First-principles data

Compound, System, Method, Remark, Vertical charge transition level above the Ge VBM (charge 0 → -1) [eV], Franck-Condon relaxation energy in charge state -1 after the vertical transition from 0 [eV], "Total mass-weighted displacement, 0/-1 [amu^½ Å]"
interstitial H near the interface of Al2O3 on Ge(001), "0.9 Å into the amorphous Al2O3 from interface 1, the upper (001) face of Ge against Al2O3, bonded to 1 O at charge +1, bonded to 1 O at charge -1", HSE06, "one site in one model; one charge is only metastable; includes a wider rearrangement of the stack; the H stays a proton, with its electrons on the stack's own atoms; this method missed its lab check", 0.38, 0.46, 4.5